Computed values

compound; symmetry; functional; volume [A^3/atom]
Tl₂ZnSe₄; I4̄, #82; r2SCAN+rVV10; 27.6
Zr₆Co₂In; Immm, #71; DFT (r2SCAN); 20.4
KGeIO₆; P312, #149; DFT (r2SCAN); 14.7
Ti₂TaPd₉; P4/mmm, #123; DFT (r2SCAN); 15.0